Calculated properties

At the PBEsol on HSE06 geometries level, an Os_i center in diamond cubic Si (space group Fd-3m) (charge -1, spin 1/2, about D2d symmetry, nucleus: Si with 4 Si at 2.35 to 2.38 Å and 1 Os at 2.70 Å, 2.7 Å from the atom with the most spin, mean of 4 alike) shows a net spin on the atom (in its Voronoi cell) of 0.017 electrons.